Simulation summary

Calculations on the water-solvated [Al(C2H4NO2)3] complex (octahedral, singlet, ligand bound by 3 amine N and 3 carboxyl O; ligand, in any protonation state: glycinate) with ωB97M-V/SMD//B3LYP-D4 with no outer waters yield a WBI_min(Al–O_carboxyl) of 0.41, a greatest Wiberg BO of any Al–O(carboxy) bond of 0.42, a smallest Wiberg bond order of the Al–N(amine) bonds to the ligand of 0.35 and a greatest Al–amino N bond order (Wiberg) to the ligand of 0.36.